Calculated properties

nickel silicide Ni$_2$Si (space group Pnma), Sc in solid solution, element-rich limits at μ$_i$ = μ$_i$(pure element) or where a vacancy formation energy reaches zero, other compounds neglected
functional: RPBE on r2SCAN geometries
remark: the same calculation in r2SCAN missed its lab check
equilibrium E$_a$ for Ni-vacancy-assisted diffusion from the ground-state site, Ni-rich: 3.87 eV
activation energy for Ni-vacancy-mediated diffusion at equilibrium under Si-rich conditions, referenced to the most stable site: 1.77 eV